{"compound": "BiSbOSe2", "space_group": "Cmc21", "method": "r2SCAN", "remark": "doubtful: the cell and its end members may not have kept one structure", "energy of mixing from Bi2OSe2 and Sb2OSe2 in the Cmc21 structure [meV/atom]": 25.47}